## ordered Rb0.5K0.5LiTe in P4mm
r2SCAN + spin-orbit coupling results
band gap Eg including spin-orbit coupling (r2SCAN): 2.77 eV

## CsNaTiS3 in C2/c
r2SCAN + spin-orbit coupling results
band gap Eg including spin-orbit coupling (r2SCAN): 1.60 eV

## C6H6AgClO4 in Cmcm
r2SCAN + spin-orbit coupling results
band gap Eg including spin-orbit coupling (r2SCAN): 3.46 eV

## C14H15Cl2HgN3 in P-1
r2SCAN + spin-orbit coupling results
band gap Eg including spin-orbit coupling (r2SCAN): 1.91 eV